{"formula": "SiO₂-covered Si(110)", "case": "Si atom (bonded to 3 Si at 2.34 to 2.38 Å and 1 Sb at 2.62 Å; bonded to the added Sb; 1.0 Å into the Si from the interface) at a Si dangling bond (backed by two O and one Si) with Sb in place of the Si (charge 0; 1.7 Å into the amorphous SiO2 from the interface) in a stack", "xc": "HSE", "remark": "one small model of the interface", "ground-state intrinsic atomic orbital (IAO) charge on the silicon atom [e]": -0.22}
{"formula": "SiO2 on 4H-SiC(1-100)", "case": "Si atom (bonded to 2 O at 1.59 to 1.62 Å and 1 C at 1.91 Å; 2.5 Å from the defect's centre; 1.3 Å into the amorphous SiO2 from the interface) at interstitial C (charge +1; spin moment 1 μB; 0.9 Å into the 4H-SiC from the interface) in a stack", "xc": "HSE", "remark": "one small model of the interface; includes a wider rearrangement of the stack; atoms move off their sites", "ground-state intrinsic atomic orbital (IAO) charge on the silicon atom [e]": 1.26}